trigonal NiMg2K3F9 (space group P-3m1, trigonal) by hybrid DFT (HSE06) => maximum magnitude of the atomic-sphere moment μ(Ni) 1.77 μ_B
triclinic NiSeO2 (space group P1, triclinic) by hybrid DFT (HSE06) => maximum magnitude of the atomic-sphere moment μ(Ni) 1.63 μ_B
Cu9(PO4)8 (space group P-1) by hybrid DFT (HSE06) => maximum magnitude of the atomic-sphere moment μ(Cu) 0.77 μ_B
orthorhombic Mn2LaO5 (space group Pbam, orthorhombic) by hybrid DFT (HSE06) => maximum magnitude of the atomic-sphere moment μ(Mn) 3.28 μ_B
tetragonal HfFeSbO6 (space group P42nm, tetragonal) by hybrid DFT (HSE06) => maximum magnitude of the atomic-sphere moment μ(Fe) 4.10 μ_B
monoclinic Sc2Cu2Ge4O13 (space group P21/m, monoclinic) by hybrid DFT (HSE06) => maximum magnitude of the atomic-sphere moment μ(Cu) 0.76 μ_B
monoclinic Os2La3O10 (space group C2/m, monoclinic) by hybrid DFT (HSE06) => maximum magnitude of the atomic-sphere moment μ(Os) 0.87 μ_B, maximum magnitude of the atomic-sphere moment μ(O) 0.17 μ_B
monoclinic PdFeCa2O6 (space group P21/c, monoclinic) by hybrid DFT (HSE06) => maximum magnitude of the atomic-sphere moment μ(Fe) 3.47 μ_B
CsRb2ZnF6 (space group P21/c) by hybrid DFT (HSE06) => maximum magnitude of the atomic-sphere moment μ(Zn) 0.30 μ_B, maximum magnitude of the atomic-sphere moment μ(F) 0.19 μ_B
monoclinic ReLi5O5 (space group C2/m, monoclinic) by hybrid DFT (HSE06) => maximum magnitude of the atomic-sphere moment μ(Re) 0.89 μ_B
monoclinic HfLaSe3 (space group C2/m, monoclinic) by hybrid DFT (HSE06) => maximum magnitude of the atomic-sphere moment μ(Hf) 0.22 μ_B
triclinic VSn2KCl8 (space group P-1, triclinic) by hybrid DFT (HSE06) => maximum magnitude of the atomic-sphere moment μ(V) 1.74 μ_B
Cs3Sr(BO3)2 (space group P-3m1) by hybrid DFT (HSE06) => maximum magnitude of the atomic-sphere moment μ(O) 0.12 μ_B
orthorhombic InAgF5 (space group Immm, orthorhombic) by hybrid DFT (HSE06) => maximum magnitude of the atomic-sphere moment μ(Ag) 0.63 μ_B
orthorhombic K3FeO4 (potassium ferrate(V)) (space group Pnma, orthorhombic) by hybrid DFT (HSE06) => maximum magnitude of the atomic-sphere moment μ(Fe) 2.28 μ_B, maximum magnitude of the atomic-sphere moment μ(O) 0.15 μ_B
triclinic C2H14F2Fe2N2O10S2 (space group P-1, triclinic) by hybrid DFT (HSE06) => maximum magnitude of the atomic-sphere moment μ(Fe) 3.44 μ_B